rhombohedral Si2CGe (11-20) (space group R3m), film 5.0 angstroms in thickness by PBEsol → density of states within about 0.2 eV of the Fermi level 0.302 states/eV per atom
monoclinic Mg3CdZn2O6 (space group Cm) by PBEsol → mean distance from Mg to its 6 nearest neighbours 2.149 Å, mean distance from Cd to its 6 nearest neighbours 2.247 Å
tetragonal NaAgCl2 (110) (space group P4/mmm), film 5.5 angstroms in thickness by PBEsol → surface energy 0.17 J/m²
zinc-blende cadmium sulfide (110) (space group F-43m), film 8.3 angstroms in thickness by HSEsol → electron affinity 4.15 eV [measured: CdS (P63mc): electron affinity 4.5 eV (n-type)]